Simulation summary

Formula, Space group, System, Method, Remark, Result
TeAsCl, -, "neutral Cl vacancy in a sheet, 36-atom cell", SCAN+rVV10, -, net spin moment of the cell 1 μB; largest spin moment on one atom 0.091 μB
Ga4P3Sb, I-42m, "neutral P vacancy (site 1 of 2), 32-atom cell", MS0, doubtful, net spin moment of the cell 0.333 μB; largest spin moment on one atom 0.047 μB
Zn₃Ta₂O₈, "C2/c, monoclinic", "Sn on the Ta site, sublattice concentration 1/4", r2SCAN meta-GGA, -, net spin moment of the cell 1 μB; largest spin moment on one atom 0.307 μB
NbS₂H, -, "P on the S site in a sheet, sublattice concentration 1/18", DFT (PBEsol), -, net spin moment of the cell 1 μB; largest spin moment on one atom 0.203 μB
LaO2, Immm, "Gd substituting for La, 1 in 10", PBEsol+SOC, -, "net spin moment of the cell 6.954 μB; largest spin moment on one atom 6.731 μB; largest orbital moment on one atom, in size 0.020 μB"
β-Si₃N₄, "P6₃/m, hexagonal", "Nb on the Si site, Nb doping level: 8.33%", DFT (PBEsol), -, net spin moment of the cell 1 μB
PbPdF₄, "I4/mcm, tetragonal", "Cu on the Pd site, sublattice concentration 1/4", MS2, -, net spin moment of the cell 1 μB; largest spin moment on one atom 0.761 μB
BaAgBiSe3, P21/m, "Sn substituting for Bi, 1 in 4", DFT (PBEsol), "doubtful: the moment doesn't fit the electron count, so bands are partly filled on this k-mesh", net spin moment of the cell 0.627 μB; largest spin moment on one atom 0.113 μB
Ga2TeS, -, "Zn substituting for Ga (next to 1 Ga, 1 S and 2 Te) in a sheet, 1 in 16", GAM, -, net spin moment of the cell 1 μB; largest spin moment on one atom 0.127 μB
Ga₄SeS₃, "P6̄m2, hexagonal", "Pb on the Ga site (site 4 of 4), sublattice concentration 1/24", rVV10, doubtful, net spin moment of the cell 0.250 μB; largest spin moment on one atom 0.030 μB
Ga₄Al₃P₂As₅, "R3m, rhombohedral", "Fe on the Ga site (site 3 of 4), sublattice concentration 1/12", DFT (PBEsol), doubtful: it relaxed to a cell whose proportions differ from the given one's by over 8%, net spin moment of the cell 3.998 μB; largest spin moment on one atom 2.943 μB
NaH₃PNO₃, "P6₃, hexagonal", "Cd on the Na site, sublattice concentration 1/6", vdW-DF2, -, net spin moment of the cell 0.998 μB; largest spin moment on one atom 0.368 μB
BeZnS₂, "P4̄m2, tetragonal", "P on the S site, sublattice concentration 1/16", DFT (PBEsol), "doubtful: the moment doesn't fit the electron count, so bands are partly filled on this k-mesh", net spin moment of the cell 0.778 μB; largest spin moment on one atom 0.193 μB
stannite-type Cu₂CoSnSe₄, -, "vanadium on the Sn site, sublattice concentration 1/4", r2SCAN+rVV10, "doubtful: the moment doesn't fit the electron count, so bands are partly filled on this k-mesh", net spin moment of the cell 1.208 μB; largest spin moment on one atom 2.313 μB
ScAl₂N₃, "P3m1, trigonal", "neutral vacancy on the Al sublattice (site 1 of 4), simulation box of 48 atoms", optPBE-vdW, "doubtful: the moment doesn't fit the electron count, so bands are partly filled on this k-mesh", net spin moment of the cell 1.201 μB; largest spin moment on one atom 0.212 μB
chalcopyrite AgAlS2, I-42d, "Ta substituting for Ag, 1 in 10", r2SCAN meta-GGA, -, net spin moment of the cell 4 μB; largest spin moment on one atom 1.798 μB